Computed values

clean (110) InP, reaction PH2C(CH3)3(g) → PHC(CH3)3* + H* (dissociative adsorption; PHC(CH3)3 goes to the In atom and H to the P atom) at two top atoms that surface each other across a trough (bare In and bare P), 1.47 nm² supercell; r2SCAN+rVV10; length of the newly formed P–In bond in the product: 2.55 Å; length of the newly formed H–P bond in the product: 1.42 Å